First-principles data

Compound; Space group; Functional; Result
orthorhombic Cu4Te3S; Pmn21; r2SCAN; "average Bader volume of Cu 15.3 Å3; average Bader volume of Te 32.4 Å3; average Bader volume of S 23.0 Å3"
orthorhombic Ag7O8(NO3); Fmm2; r2SCAN; "average Bader volume of Ag 15.3 Å3; average Bader volume of N 5.8 Å3; average Bader volume of O 11.7 Å3"
orthorhombic LaY5In6; Immm; r2SCAN; "average Bader volume of La 25.6 Å3; average Bader volume of Y 18.7 Å3; average Bader volume of In 34.5 Å3"
triclinic Ag6Zn3Ga2; P-1; r2SCAN; "average Bader volume of Ag 17.9 Å3; average Bader volume of Zn 14.0 Å3; average Bader volume of Ga 15.6 Å3"
monoclinic C6H8Cl2N4O8; P21/c; r2SCAN+rVV10; "average Bader volume of C 10.2 Å3; average Bader volume of H 3.5 Å3; average Bader volume of O 15.9 Å3; average Bader volume of N 11.7 Å3; average Bader volume of Cl 5.4 Å3"
tetragonal CuZn2Ga; P4/mmm; r2SCAN; "average Bader volume of Cu 13.7 Å3; average Bader volume of Zn 13.7 Å3; average Bader volume of Ga 15.5 Å3"
CsUTe6; Pnma; r2SCAN+rVV10; "average Bader volume of Cs 39.7 Å3; average Bader volume of U 21.3 Å3; average Bader volume of Te 39.1 Å3"
monoclinic RbEuAsS3; P21/c; r2SCAN+rVV10; "average Bader volume of Rb 26.5 Å3; average Bader volume of Eu 19.9 Å3; average Bader volume of As 20.9 Å3; average Bader volume of S 29.9 Å3"
C14H16N2O6Zn; P21/c; r2SCAN+rVV10; "average Bader volume of N 13.5 Å3; average Bader volume of H 5.0 Å3; average Bader volume of Zn 8.9 Å3; average Bader volume of C 9.3 Å3; average Bader volume of O 16.3 Å3"
trigonal CsInMo2O8; P-3m1; r2SCAN; "average Bader volume of Cs 36.0 Å3; average Bader volume of In 11.4 Å3; average Bader volume of Mo 11.6 Å3; average Bader volume of O 19.0 Å3"
rhombohedral PbTa3(PO4)6; R3; r2SCAN; "average Bader volume of Pb 17.0 Å3; average Bader volume of Ta 9.0 Å3; average Bader volume of P 2.8 Å3; average Bader volume of O 16.6 Å3"
tetragonal Sr4LaTe5; I4/mmm; r2SCAN+rVV10; "average Bader volume of Sr 20.4 Å3; average Bader volume of La 25.7 Å3; average Bader volume of Te 50.7 Å3"
trigonal BaCaCr2O8; P-3m1; r2SCAN; "average Bader volume of Ba 24.3 Å3; average Bader volume of Ca 12.4 Å3; average Bader volume of Cr 7.2 Å3; average Bader volume of O 17.9 Å3"
orthorhombic CaPtCu; Imma; r2SCAN; "average Bader volume of Ca 12.9 Å3; average Bader volume of Pt 24.3 Å3; average Bader volume of Cu 15.2 Å3"
orthorhombic Y2CoIrGa; Imm2; r2SCAN; "average Bader volume of Y 15.6 Å3; average Bader volume of Co 18.5 Å3; average Bader volume of Ir 27.3 Å3; average Bader volume of Ga 19.9 Å3"
monoclinic Y4PTe2S; P2/m; r2SCAN+rVV10; "average Bader volume of Y 16.1 Å3; average Bader volume of P 31.1 Å3; average Bader volume of Te 39.0 Å3; average Bader volume of S 28.3 Å3"
monoclinic Ba2AgAu2; C2/m; r2SCAN; "average Bader volume of Ba 29.2 Å3; average Bader volume of Ag 27.2 Å3; average Bader volume of Au 34.9 Å3"
hexagonal Zr6CuSb2; P-62m; r2SCAN; "average Bader volume of Zr 18.4 Å3; average Bader volume of Cu 22.0 Å3; average Bader volume of Sb 31.1 Å3"
tetragonal Ba2SrSn2; P4/mbm; r2SCAN; "average Bader volume of Ba 33.4 Å3; average Bader volume of Sr 31.0 Å3; average Bader volume of Sn 52.8 Å3"
PdPtBi; C2/m; r2SCAN; "average Bader volume of Pd 16.9 Å3; average Bader volume of Pt 20.8 Å3; average Bader volume of Bi 22.7 Å3"
tetragonal Li2CePN; I4/mcm; r2SCAN; "average Bader volume of Li 3.5 Å3; average Bader volume of Ce 18.6 Å3; average Bader volume of P 33.5 Å3; average Bader volume of N 18.8 Å3"
hexagonal Ti4SbN2S; P-6m2; r2SCAN; "average Bader volume of Ti 9.3 Å3; average Bader volume of Sb 25.5 Å3; average Bader volume of N 12.2 Å3; average Bader volume of S 19.4 Å3"
monoclinic Sr3Ce2ThN6; C2/m; r2SCAN; "average Bader volume of Sr 17.8 Å3; average Bader volume of Ce 17.2 Å3; average Bader volume of Th 19.3 Å3; average Bader volume of N 17.2 Å3"
tetragonal Sr2Rh4BiSb3; P-4m2; r2SCAN; "average Bader volume of Sr 18.9 Å3; average Bader volume of Rh 22.5 Å3; average Bader volume of Bi 24.6 Å3; average Bader volume of Sb 24.6 Å3"